Simulation summary

B2GP-PLYP-D3(BJ)//ωB97X-D3(BJ) predicts that symmetric cleavage of the isolated [TaF5]2 dimer into two neutral TaF5 units (remark: not checked against measurements) has an energy required to break the bond at T = 0 K of 1.32 eV.

r2SCAN-D4//ωB97X-D3(BJ) gives gas-phase silyl group transfer between Si(OCH3)4 and SiH4 producing CH3OSi(OCH3)(SiH3)OCH3 and CH3OH (remark: not checked against measurements) a reaction enthalpy ΔHr (298 K) of 134.3 kJ mol⁻¹.

PBEsol ΔSCF on r2SCAN+rVV10 geometries predicts that an O atom (bonded to Ru) of intact adsorbed RuO4 on bare Rh(111) (coverage 1.01 per nm²) (remark: its lab check passed, but had no case like this; partly dissociated, with a bond stretched by over 18%; at best metastable, as a reacted form is lower) has an O 1s binding energy (referenced to the Fermi level, calibrated to one measured line) of 529.71 eV.

r2SCAN meta-GGA predicts that an In atom (neighbours O at 2.06, 2.09, 2.11, 2.11 and 2.29 Å; nearest metal Zn at 3.10 Å; 2.42 Å from the defect) at an O vacancy (charge +1; the missing O was bonded to 3 In; nearest metals In at 2.2 Å, In at 2.2 Å, In at 2.4 Å, Zn at 3.2 Å and Zn at 3.4 Å) in amorphous oxide of In and Zn in the atomic ratio 1:1 (remark: a learned potential made the glass; it may ionize in a larger cell; this form is never the stable one in HSE06) has a Ns↑ − Ns↓ in the atom's PAW sphere of 0.005 electrons, an α minus β p-electron population in the atom's PAW sphere of 0.003 electrons and a d-projected spin population within the atomic PAW sphere of 0.002 electrons.

PBEsol ΔSCF on r2SCAN+rVV10 geometries gives a Hf atom (in a molecule with no bond to the surface; bonded to 3 N and 5 C) of intact adsorbed HfCp(NMe2)3 on amorphous SiO2 with 4.1 OH per nm² (coverage 0.69 per nm²) (remark: its lab check passed, but had no case like this; one small patch, and a learned potential made the glass; the surface is metastable, as it has a lower form; its calibration, in a metal, may not carry over; at best metastable, as a reacted form is lower; less sure for a transition metal in a compound) a Hf 4f7/2 binding energy (referenced to the vacuum level of the adsorbate-free surface, calibrated to one measured line) of 21.03 eV.

ωB97X-D3(BJ) predicts that gaseous Hf(tBu)(OMe)3 (name: (tert-butyl)trimethoxohafnium) has a net atomic charge of hafnium in the Hirshfeld scheme of 0.81 e, a net charge on the tert-butyl ligand from Hirshfeld population analysis of -0.18 e and a stockholder (Hirshfeld) charge per MeO ligand of -0.21 e.

scalar-relativistic r2SCAN predicts that an isolated pair of neutral Mn and Pt atoms (lowest electronic state found) has an E(next) − E(lowest) for the electron configurations found at R = 1.3 Å of 0.20 eV, an E(next) − E(lowest) for the electron configurations found at R = 1.4 Å of 0.01 eV and an E(next) − E(lowest) for the electron configurations found at R = 1.5 Å of 0.63 eV.

r2SCAN on HSE06 geometries gives a substitutional P impurity at the O site (P(O)) in monoclinic indium gallium zinc oxide (P2/m, monoclinic) (Ga and Zn ordered in rows, charge 0, spin 1/2, on the O site with 2 Ga and 2 Zn at a mean 2.03 Å, about Cs symmetry, nucleus: O with 1 Ga at 1.84 Å and 2 Zn at 1.95 to 1.98 Å, 2.87 Å from the atom with the most spin, mean of 2 alike) (remark: this charge is never the stable one; in a test radical the isotropic part was over 25% off the all-electron value) an isotropic part of the ¹⁷O hyperfine tensor of -51.2 MHz and an A_dip(¹⁷O) (A∥ = A_iso + 2A_dip) of -12.9 MHz.

DFT (PBEsol) predicts that Al-substituted rutile TiO2 (8-f.u. supercell, 2 Al_Ti, 1 oxygen vacancy) (most energetically favorable configuration examined, (101) film epitaxially constrained to the RuO2 lattice, symmetry P1, ideal rutile parent-cell axes) (remark: not checked against measurements) has an a-axis length of 4.574 Å, a b lattice parameter of 4.467 Å, a lattice constant c of 2.957 Å, a volume per f.u. of 30.19 Å3 and a largest deviation of α, β or γ from 90° of 1.8 deg.

ωB97M-V//ωB97X-D3(BJ) gives the gas-phase dissociative electron attachment e⁻ + W(CO)(NO) → W(NO)⁻ + CO (remark: not checked against measurements; a ground state's spin is unsure; spin-contaminated) a thermochemical threshold Eth(0 K) of -0.36 eV.

PBE0-D3(BJ)//ωB97X-D3(BJ) predicts that cleavage of the HCN–H bond in gas-phase HCNH (parent molecule: iminomethyl radical) (remark: not checked against measurements) has an energy required to break the bond at T = 0 K of 0.97 eV.

ωB97M-V//ωB97X-D3(BJ) predicts that the gas-phase dissociative electron attachment e⁻ + AgF2 → AgF + F⁻ (remark: not checked against measurements) has a thermochemical threshold Eth(0 K) of -1.41 eV.

r2SCAN+rVV10 gives monoclinic HfO2 (P21/c) alloyed with Ca and Nb at 3.12% and 6.25% of the metal sites, respectively (zero stress, one Hf29Nb2CaO64 special quasirandom structure (SQS)) a Z*(Nb), mean of 6.16 e, a Z*(Hf), mean of 5.17 e, a Z*(Ca), mean of 2.53 e and a Z*(O), mean of -2.57 e.

r2SCAN on r2SCAN+rVV10 geometries predicts that a Cl atom (in Cl2Zr; bonded to Zr) of the adsorbed product of the step O-H* + O-ZrCl3* → (O)2ZrCl2* + HCl (earlier: ZrCl4 binds at O-H and loses Cl as HCl) on hydroxylated α-Al2O3(0001), with 15.3 bridging OH per nm² (coverage 0.73 per nm²) (remark: the product may have lower forms) has a ground-state partial charge on Cl from Bader analysis of -0.70 e, a net Bader charge of the core-ionized chlorine atom, core-hole charge included of 0.06 e and a Bader electrons gained by the adsorbate upon core-hole creation (overestimates the charge transfer) of 0.24.

HISS + transition-state theory with a kT/h prefactor gives a Si dangling bond (backed by two Si and one O) near the interface of SiO2 on Si(001) (model 3) (0.7 Å into the Si from interface 2, total charge 0, reaction: Si-H → bare Si + H in a nearby bond) (remark: one path at one site in one model; the same calculation in HSE06 missed its lab check) a log10 of the forward rate constant (s⁻¹) from the ZPE-corrected barrier at 125 °C of -27.3, a log10 of the forward rate constant (s⁻¹) from the ZPE-corrected barrier at 400 °C of -10.7, a log10 k_−1 (k_−1 in s⁻¹, reverse step, ZPE-corrected) at 125 °C of 3.1 and a log10 k_−1 (k_−1 in s⁻¹, reverse step, ZPE-corrected) at 400 °C of 7.3.

r2SCAN meta-GGA gives interstitial H in C (Fd-3m) (charge -1, D3d symmetry, atom: the defect's H, with 2 C as neighbours) an Einstein wavenumber ν̃_E in the stiffest direction with the remaining atoms held fixed of 2388 cm-1, an Einstein-oscillator wavenumber ν̃_E for one atom vibrating along its second-stiffest axis in an otherwise rigid lattice of 1441 cm-1 and a single-atom vibrational frequency in the softest direction with all other atoms frozen of 1435 cm-1.

rev-vdW-DF2//r2SCAN+rVV10 gives the reaction O(surface) + Br2(g) → 2 Br(surface) + 1/2 O2(g) on initially clean wurtzite ZnO (10-10) with 0.7 O per nm² replaced by Br at 2 Br per O (1.34 nm^2 surface supercell) (remark: not checked against measurements) a mean energy of reaction for building up this coverage from zero of -0.96 eV.

scalar-relativistic r2SCAN predicts that a neutral S atom interacting with a neutral Rb atom in vacuum (lowest-energy electronic solution found) has an E(next) − E(lowest) for the electron configurations found at R = 0.25 Å of 0.24 eV, an E(next) − E(lowest) for the electron configurations found at R = 0.3 Å of 0.96 eV, an E(next) − E(lowest) for the electron configurations found at R = 0.35 Å of 0.48 eV, an E(next) − E(lowest) for the electron configurations found at R = 0.5 Å of 0.23 eV, an E(next) − E(lowest) for the electron configurations found at R = 0.7 Å of 0.41 eV and an E(next) − E(lowest) for the electron configurations found at R = 0.8 Å of 0.32 eV.

r2SCAN + T-matrix and Boltzmann transport predicts that a substitutional W impurity at the B site (W(B)) in zinc-blende boron monoarsenide (BTE-RTA, T = 300 K, n_def = 1 × 10^20 cm^-3, charge q = -1, W relaxed into a vacancy–W_i-like complex, phonon–electron scattering omitted) (remark: this method missed its lab check on dopants that give free carriers; rough, as its electronic state depends on the k-points) has a phonon frequency f_50 at 50% of the accumulated κph of 1.0 THz and a mean free path below which phonons carry 50% of the heat of 1900 nm.

LDA + Kubo-Greenwood on PBEsol geometries gives randomly placed Al vacancies in IrAl (Pm-3m) (6.1 per 100 lattice sites, or 12% of the Al sites, atoms at rest, averaged over directions) (remark: not checked against measurements; over 15% unsure, as the sampled cells differ; spin-orbit coupling, which is left out, would probably raise it) a ρ0 of 19.1 uOhm cm and a concentration-normalised residual resistivity of the defects of 3.1 μΩ cm per % of sites.

r2SCAN+rVV10 predicts that AlMe2Cl adsorbed on hydroxylated monoclinic HfO2(-111), with 2.3 terminal OH, 2.3 bridging OH and 2.3 H2O per nm² (molecular adsorption, coverage 0.76 nm⁻²) (remark: a bond of the surface opens) has a min. d(Cl–Hf), adsorbate Cl to surface Hf of 2.77 Å, a min. d(Al–O), adsorbate Al to surface O of 1.84 Å, a largest Al-Cl bond length change, adsorbed minus free molecule of 0.172 Å and a largest Al-C bond length change, adsorbed minus free molecule of 0.027 Å.

CCSD(T)//ωB97X-D3(BJ) gives the gas-phase dissociative ionization e⁻ + AcOEt → CH3CH2OCO + CH3⁺ + 2 e⁻ (parent molecule: ethyl acetate) a thermochemical threshold Eth(0 K) of 13.79 eV.

ωB97M-V//ωB97X-D3(BJ) gives the gas-phase reaction RuO4 + Si(OH)(CH3)(OSiH3)2 → RuO3(OSi(CH3)(OSiH3)2)(OH) (second reactant: a molecular model of a silanol beside a methyl; surface modeled: a low-k organosilicate) (remark: not checked against measurements; a species has a lower, rearranged form) a reaction enthalpy ΔHr (298 K) of 96.4 kJ mol⁻¹, a ΔG of reaction at 100 °C and 1 bar of 164.7 kJ mol⁻¹, a ΔG of reaction at 200 °C and 1 bar of 183.6 kJ mol⁻¹, a ΔG of reaction at 300 °C and 1 bar of 202.3 kJ mol⁻¹ and a ΔG of reaction at 400 °C and 1 bar of 221.0 kJ mol⁻¹.

B2GP-PLYP-D3(BJ)//ωB97X-D3(BJ) gives the gas-phase dissociation CrO2Cl2 → CrO2Cl + Cl (remark: not checked against measurements; the double hybrid and the other functionals disagree; spin-contaminated) an energy required to break the bond at T = 0 K of 6.29 eV.